First-principles data

Compound  System  Method  Remark  Result
the Al-terminated θ-CuAl2(110) / 7 atomic planes of N-terminated rock-salt TiN(111) / Al-terminated θ-CuAl2(110) junction  listed from the bottom up, matched at 7:19:7 surface cells, strained by up to 1.8%, each crystal's close-packed rows turned from the last one's by 10° then 10°  RPBE  the same calculation in r2SCAN missed its lab check; an idealized interface; a layer is distorted or partly rebuilt; a lower structure may exist  work of adhesion between TiN and upper CuAl2 1.94 J/m2
HCP Ru (0001)/BCC Mo (110) heterostructure  the lowest in energy of 3 small samples, listed from the bottom up, matched at 15:14 surface cells, strained by up to 1.4%, each crystal's close-packed rows turned from the last one's by 11°, with about 25% of the atoms exchanged at random between the two interfacial planes  RPBE  the same calculation in r2SCAN missed its lab check; the mixing is imposed, and needn't be stable  work of adhesion between Ru (bottom) and Mo (top), including the demixing energy 4.22 J/m2
coincidence interface of Rh(111) with two sheets of graphene  matched at 13:16 surface cells, rotated by 13.9°, graphene strained by -1.6% and -1.6%  DFT (r2SCAN)  this method missed its lab check; an idealized interface; its electronic or magnetic state is unsure  W_ad 0.12 J/m2
Cu(111) (fcc)/PdSi(010) (MnP-type) contact  listed from the bottom up, matched at 24:4 surface cells, strained by up to 1.4%, each crystal's close-packed rows turned from the last one's by 5°  RPBE  the same calculation in r2SCAN missed its lab check; an idealized interface  work of adhesion between the lower Cu and the upper PdSi 1.73 J/m2